Ag2Au6Mn [C2/m], +2.4% biaxial strain in the (100) plane; PET-OMat-S (machine-learned potential); average volume per atom: 18 A^3/atom